With PBEsol, we obtain for lithium metaarsenate (space group R3̄c) an E_form of -1.39 eV atom⁻¹.